First-principles data

an isolated pair of neutral In and Xe atoms, lowest electronic state found, classical scattering by the repulsive part of the potential, by centre-of-mass energy; scalar-relativistic CCSD(T) (remark: not checked against measurements); cross section for momentum transfer at an energy of 100 eV 5.91 Å²; cross section for momentum transfer at an energy of 300 eV 3.74 Å²
amorphous SiO2 surface bearing 4.1 OH per square nanometre, etch step (*O)2SiF2 + HF(g) + HF(g) → (*O)SiF3 + *OH + HF(g) (HF breaking the Si-O back bond, with a second HF as the proton's relay; once the site has reacted with 1 HF), at a site where one Si atom starts bonded to F at 1.57, F at 1.58, O at 1.59, O at 1.61 Å, 1.45 nm² cell; HSE06-D3(BJ)//r²SCAN+rVV10 (remark: r2SCAN+rVV10 missed its lab check on barriers; one patch of a glass that a learned potential made; one site of one small amorphous model; the surface is metastable, as it has a lower form); activation barrier relative to the adsorbed state 1.35 eV; energy of the transition state relative to the isolated reactants 0.15 eV; ETS − E_products(ads) 1.25 eV
amorphous Ta2O5 with 4.7 OH per nm², reaction O-H* + Ru(EtCp)2 → O-Ru(EtCp)* + EtCpH (Ru(EtCp)2 = bis(ethylcyclopentadienyl)ruthenium), 1.27 nm² cell; r²SCAN+rVV10 (remark: one patch of a glass that a learned potential made; the slab has a lower form); Bader net atomic charge of the reacting H at the saddle point 0.10 e; Bader net atomic charge of the reacting Ru at the saddle point 0.77 e
indium zinc oxide (amorphous, 1 In per 3 Zn), O atom (bonded to 1 In and 3 Zn; 3.06 Å from the defect) at an O vacancy holding one H (charge +1; as H on metal; the missing O was bonded to 3 In and 1 Zn; nearest metals Zn at 2.0 Å, In at 2.1 Å, In at 2.2 Å, In at 2.7 Å and Zn at 2.8 Å); HSE06 on r²SCAN geometries (remark: such values missed their lab check; a learned potential made the glass; the sign means little, as η is near 1); ¹⁷O quadrupole coupling C_Q (eQV_zz/h) 2.98 MHz
reaction Ir(MeCp)(cod)* → Ir(MeCp)* + cod* on Ir(111), cod: 1,5-cyclooctadiene; harmonic transition-state theory on optB88-vdW//rev-vdW-DF2 (remark: the same calculation in rev-vdW-DF2 missed its lab check on barriers; DFT didn't follow the whole path); log10 of the forward rate constant in s⁻¹ at 200 °C -3.7; log10 of the forward rate constant in s⁻¹ at 300 °C -0.7; log10 of the forward rate constant in s⁻¹ at 400 °C 1.5; lg(k_rev/s⁻¹) at 300 °C, site-normalised, unit coverages -18.6; log10 of the reaction probability per incident gas molecule at 300 °C -6.5
polar dissociation of an isolated IrH(CO)4 molecule to Ir(CO)4⁺ and H⁻ by electron impact; PBE0-D3(BJ)//ωB97X-D3(BJ) (remark: not checked against measurements); Eth (thermochemical, 0 K) 9.41 eV
amorphous InGaZnO4 of low density (5.24 g/cm³), In atom (bonded to 5 O; 3.88 Å from the defect) at interstitial H (charge -1; as H on metal; nearest metals Zn at 1.6 Å, Zn at 1.7 Å, In at 3.3 Å, Zn at 3.4 Å and Zn at 3.4 Å); HSE06 on r²SCAN geometries (remark: such values missed their lab check, which had only other elements; a learned potential made the glass; usually not the lowest form at this charge); C_Q (e²qQ/h) of ¹¹⁵In 148 MHz
bare Si(100), with buckled dimers (p(2×2)), surface Si atom (bonded to 3 Si, and to Br of the adsorbate; 0.3 Å below the adsorbate-free surface's top heavy atom) beside reacted SiBr4 (split into Br3Si (on Si) and Br (on Si)), coverage 0.85 per nm²; r²SCAN+rVV10 (remark: other products may be lower); minimum Si–Si bond length 2.36 Å; max. Si-Si bond distance 2.42 Å; interatomic distance of the Si-Br bond (substrate to adsorbate) 2.24 Å